Formula	Symmetry	Case	Theory	Seebeck coefficient with 10²⁰ electrons per cm³ at 300 K, with scattering in proportion to the density of states [μV/K]	Seebeck coefficient with 10²⁰ holes per cm³ at 300 K, with scattering in proportion to the density of states [μV/K]
β-disilver telluride	P2$_1$/c	temperature: 300, doping: 20	scattering in proportion to the density of states in r2SCAN with spin-orbit coupling	-36	20